First-principles data

Zr2S3O (Pmc21); SevenNet-l3i5 (machine-learned potential) (remark: doubtful: the cell and its end members may not have kept one structure); mixing energy relative to ZrO$_2$ and ZrS$_2$ in the Pnma structure: 23.55 meV atom⁻¹